| Formula | Symmetry | System | Method | Remark | Surface energy γ [J/m2] |
|---|---|---|---|---|---|
| AlPt₅ | No. 123 | (1 1 0) slab, 7.9 Å thick layer | PBEsol | - | 2.04 |
| SnCaF₆ | No. 225 | (0 0 1) slab, 4.2 Å thick layer | PBEsol | - | 0.33 |
| PdPt₄Fe₅ | No. 123 | (1 0 1) slab, 10.6 Å thick layer | PET-OMat-S (machine-learned potential) | - | 2.11 |
| CoAc₄Cl₅ | No. 71 | (1 0 0) slab, 6.0 Å thick layer | r2SCAN+rVV10 | - | 0.66 |
| K₅RbP₂ | No. 156 | (112̄0) slab, 5.7 Å thick layer | PET-OMAD-S (machine-learned potential) | - | 0.15 |
| Rb2K2CdP2 | R-3m | (11-20) surface, 5.8 Å film | PBEsol | - | 0.21 |
| Ca4O3F2 | C2/m | (001) surface, 14.3 Å film | r2SCAN | - | 0.43 |
| YBiO4 | P2/c | (001) surface, 8.2 Å film | r2SCAN+D3(BJ) | - | 1.36 |
| MoW₃ | No. 139 | (1 0 0) slab, 8.9 Å thick layer | HSE06 | doubtful: it includes the strain energy of another functional's geometry | 3.69 |
| GaIrZr₄ | No. 97 | (1 0 0) slab, 6.6 Å thick layer | r2SCAN+SOC | - | 2.00 |
| Ni₂Sc₃Mg | No. 123 | (1 1 0) slab, 8.9 Å thick layer | r2SCAN+rVV10 | - | 1.41 |
| PtB | No. 164 | (112̄0) slab, 4.6 Å thick layer | r2SCAN+SOC | doubtful: it includes the strain energy of another functional's geometry | 1.89 |
| Sn₄CdSe₅ | No. 87 | (1 0 0) slab, 14.0 Å thick layer | r2SCAN | - | 0.28 |
| YAuSi | P-62m | (10-10) surface, 6.0 Å film | TM | doubtful: it includes the strain energy of another functional's geometry | 1.84 |
| Ga₂Rh₂Sr | No. 139 | (1 0 0) slab, 8.6 Å thick layer | HISS+SOC | doubtful: it includes the strain energy of another functional's geometry | 1.45 |
| Pt2GeSn | Pmmn | (001) surface, 13.7 Å film | BLYP | doubtful: it includes the strain energy of another functional's geometry | 0.40 |